First-principles data

* Mo<sub>3</sub>S<sub>3</sub>Se<sub>2</sub>Te [P3m1], under uniaxial strain of +1.6% in the [1-100] direction: GFN1-xTB (tight binding) (remark: doubtful: it relaxed to a cell whose proportions differ from the given one's by over 8%) E<sub>strained</sub> − E<sub>unstrained</sub> 1.959 meV per atom, uniaxial stress (tension positive) 2.060 GPa
* Sr2MgSb2 [Cmc21], -2.4% uniaxial strain along [001]: DFT-r2SCAN E<sub>strained</sub> − E<sub>unstrained</sub> 1.670 meV per atom, uniaxial stress (tension positive) -0.638 GPa
* FrBiBr6 [R-3], +0.75% biaxial strain in the (11-20) plane: r2SCAN+rVV10 E<sub>strained</sub> − E<sub>unstrained</sub> 0.345 meV per atom, mean biaxial stress (tension positive) 0.204 GPa
* La<sub>4</sub>Mg<sub>3</sub>Ga [R-3m], under uniaxial strain of -1.5% in the [1-100] direction: MACE-MPA-0 (machine-learned potential) E<sub>strained</sub> − E<sub>unstrained</sub> 1.159 meV per atom, uniaxial stress (tension positive) -0.835 GPa
* TiO<sub>2</sub>(B), +1.5% uniaxial deformation along [001], cell otherwise fixed: rigid-ion Morse (force field) (remark: doubtful: it relaxed to a cell whose proportions differ from the given one's by over 8%) E<sub>strained</sub> − E<sub>unstrained</sub> 1.259 meV per atom, uniaxial stress (tension positive) 1.986 GPa
* Co<sub>2</sub>HfGa [P4/mmm], (001)-plane biaxial strain: -1.5%: MACE-MPA-0 (machine-learned potential) E<sub>strained</sub> − E<sub>unstrained</sub> 3.552 meV per atom, mean biaxial stress (tension positive) -2.796 GPa
* Li2Ta2SeS3 [P3m1], -1.5% uniaxial strain along [1-100]: DFT-r2SCAN E<sub>strained</sub> − E<sub>unstrained</sub> 2.200 meV per atom, uniaxial stress (tension positive) -2.924 GPa
* Ag<sub>2</sub>GaBSSe<sub>3</sub> [P1], +2% (001) biaxial strain, out-of-plane dimension fixed: DFT-r2SCAN E<sub>strained</sub> − E<sub>unstrained</sub> 7.446 meV per atom, mean biaxial stress (tension positive) 2.716 GPa